Computed values

When Cd3Hg4S3Se4 in R3m is calculated with HSE, the theoretical E_g is 0.0 eV.